First-principles data

Q: What does ωB97X-D3(BJ) give for the TS of the protolysis SiCl(CH3)(NH2)2(g) + NH3(g) → SiCl(NH2)3(g) + CH4(g) (on the singlet potential energy surface)?
A: The magnitude of the imaginary vibrational frequency is 1466 cm-1, the length of the additional Si-H bond between the two reactants is 1.87 angstrom, the Si-H MBO (additional reactant–reactant bond) is 0.16 and the Σq_Hirshfeld (atoms of reactant 1) is -0.18 e.

Task: estimate the B3LYP-D4/C-PCM result for the second transition state in the aqueous cleavage of the Zn-O bond of Zn(OH)(H2O)2-OSn(OH)3 (a cluster model of an oxide of In, Ga, Zn or Sn, such as IGZO or ITO) by H3PO4 (3 further explicit waters, etchant at 1 mol/L, a path on which the metal first binds the new group; at this point: Zn-O breaks).
Answer: magnitude of the imaginary vibrational frequency 58 cm-1

Q: What does B3LYP-D4/C-PCM give for the first transition state in the aqueous cleavage of the Sn-O bond of Sn(OH)3-OGa(OH)2(H2O) (a cluster model of an oxide of In, Ga, Zn or Sn, such as IGZO or ITO) by H3PO4 (3 further explicit waters, etchant at 1 mol/L, a path on which the metal first binds the new group; at this point: Sn-O forms)?
A: The magnitude of the imaginary vibrational frequency is 56 cm-1.